First-principles data

compound & case & method & quadrupole coupling eQVzz/h of ¹⁴N [MHz] & net spin on the atom (in its Voronoi cell) [electrons] \\
\hline
aluminum nitride (AlN) & $\mathrm{S_{N}}$-$\mathrm{S_{N}}$ complex, charge -1, spin 1/2, about Cs symmetry, nucleus: N with 4 Al at 1.83 to 1.89 Å, 1.89 Å from the atom with the most spin, mean of 2 alike & r2SCAN on HSE06 geometries & -0.55 & 0.056 \\